Calculated properties

Within r²SCAN, cubic Sc₂Ir₆P (space group Fm3̄m) is found to have a magnetization M of 0.00 Bohr magnetons per atom.

Within r²SCAN, hexagonal TlBiS₂ (space group P6₃/mmc) is found to have an electron band mass of 0.22 m_e.